YAlCO in R3̄m by r2SCAN+D3(BJ)-ATM => mean atomic volume 13.3 A^3/atom
Sc₃CoIn in P6₃/mmc by DFT (PBEsol) => mean atomic volume 20.3 A^3/atom